amorphous indium-gallium oxide (1:1 In:Ga), In atom (bonded to 5 O at 2.07 to 2.30 Å), melt-quench model no. 1, without defects / HSE06 on r2SCAN geometries (remark: such values missed their lab check, which had only other elements; a learned potential made the glass) / quadrupole coupling C_Q of ¹¹⁵In: -218 MHz
glassy InGaZnO4, In atom (bonded to 6 O and 1 H; to 6 O without the defect; 2.25 Å from the defect) at an O vacancy holding one H (charge +1; as H on metal; the missing O was bonded to 1 In, 1 Ga and 2 Zn; nearest metals Ga at 2.0 Å, Zn at 2.2 Å, Zn at 2.4 Å, In at 3.0 Å and Ga at 3.1 Å) / r2SCAN (remark: such values missed their lab check, which had only other elements; a learned potential made the glass) / quadrupole coupling C_Q of ¹¹⁵In: 148 MHz / field-gradient asymmetry η: 0.42
In-Ga-Zn oxide (amorphous, 4:2:3 metal atomic ratio), In atom (bonded to 5 O; to 6 O without the defect; 2.44 Å from the defect) at an O vacancy (charge +2; the missing O was bonded to 2 In and 1 Zn; nearest metals Zn at 2.0 Å, In at 2.4 Å, In at 2.6 Å, In at 3.1 Å and Zn at 3.1 Å) / LAK on r2SCAN geometries (remark: such values missed their lab check, which had only other elements; a learned potential made the glass) / quadrupole coupling C_Q of ¹¹⁵In: -117 MHz
amorphous In-Ga-Zn oxide (In:Ga:Zn = 10:1:1), In atom (bonded to 5 O; 3.30 Å from the defect) at interstitial H (charge +1; as a hydroxyl; nearest metals In at 2.6 Å, In at 2.7 Å, In at 2.7 Å, Ga at 2.9 Å and In at 3.0 Å) / LAK on r2SCAN geometries (remark: such values missed their lab check, which had only other elements; a learned potential made the glass) / quadrupole coupling C_Q of ¹¹⁵In: -99 MHz
amorphous In-Ga-Zn oxide (In:Ga:Zn = 5:1:3), In atom (bonded to 5 O; to 6 O without the defect; 2.36 Å from the defect) at an O vacancy holding two H (charge 0; as two H on metals; the missing O was bonded to 3 In and 1 Ga; nearest metals Ga at 1.9 Å, In at 2.3 Å, In at 2.3 Å, In at 2.4 Å and In at 3.5 Å) / HSE06 on r2SCAN geometries (remark: such values missed their lab check, which had only other elements; a learned potential made the glass) / quadrupole coupling C_Q of ¹¹⁵In: 165 MHz
glassy In2O3, In atom (bonded to 5 O at 2.08 to 2.24 Å), melt-quench model no. 4, without defects / r2SCAN (remark: such values missed their lab check, which had only other elements; a learned potential made the glass; the sign means little, as η is near 1) / quadrupole coupling C_Q of ¹¹⁵In: 114 MHz / field-gradient asymmetry η: 0.93
In-Ga-Zn oxide (amorphous, 1:2:1 metal atomic ratio), In atom (bonded to 5 O; 3.50 Å from the defect) at an O vacancy holding one H (charge -1; as H on metal; the missing O was bonded to 3 In and 1 Ga; nearest metals Ga at 2.3 Å, In at 2.3 Å, In at 2.4 Å, In at 2.5 Å and Zn at 3.1 Å) / HSE06 on r2SCAN geometries (remark: such values missed their lab check, which had only other elements; a learned potential made the glass; it may ionize in a larger cell; metals trap two of the electrons, and in HSE06 such forms are almost never as stable as charge +1; includes a lasting rearrangement of the glass; the sign means little, as η is near 1) / quadrupole coupling C_Q of ¹¹⁵In: 175 MHz
In-Ga-Zn oxide (amorphous, 1:1:4 metal atomic ratio), In atom (bonded to 5 O; 3.73 Å from the defect) at an O vacancy holding one H (charge -1; as H on metal; the missing O was bonded to 1 In, 1 Ga and 1 Zn; nearest metals Ga at 2.0 Å, In at 2.1 Å, Zn at 2.4 Å, In at 3.2 Å and Zn at 3.5 Å) / LAK on r2SCAN geometries (remark: such values missed their lab check, which had only other elements; a learned potential made the glass; it may ionize in a larger cell; metals trap two of the electrons, and in HSE06 such forms are almost never as stable as charge +1; the sign means little, as η is near 1) / quadrupole coupling C_Q of ¹¹⁵In: 193 MHz
amorphous In-Ga-Zn oxide (In:Ga:Zn = 5:1:6), In atom (bonded to 5 O at 2.03 to 2.24 Å), defect-free, quenched sample 4 / r2SCAN with semicore states (remark: such values missed their lab check, which had only other elements; a learned potential made the glass) / quadrupole coupling C_Q of ¹¹⁵In: 210 MHz
amorphous indium-zinc oxide (1:1 In:Zn), In atom (bonded to 5 O; 3.51 Å from the defect) at interstitial H (charge -1; as a hydroxyl; nearest metals Zn at 2.2 Å, Zn at 2.4 Å, In at 2.6 Å, In at 2.6 Å and In at 2.7 Å) / HSE06 on r2SCAN geometries (remark: such values missed their lab check, which had only other elements; a learned potential made the glass; metals trap two of the electrons, and in HSE06 such forms are almost never as stable as charge +1; includes a lasting rearrangement of the glass) / quadrupole coupling C_Q of ¹¹⁵In: -62 MHz
amorphous In-Ga-Zn oxide (In:Ga:Zn = 3:1:2), In atom (bonded to 5 O; 3.28 Å from the defect) at interstitial H (charge -1; as H on metal; nearest metals Zn at 1.6 Å, Zn at 1.7 Å, Ga at 3.1 Å, In at 3.3 Å and In at 3.3 Å) / r2SCAN (remark: such values missed their lab check, which had only other elements; a learned potential made the glass; usually not the lowest form at this charge) / quadrupole coupling C_Q of ¹¹⁵In: -417 MHz / field-gradient asymmetry η: 0.73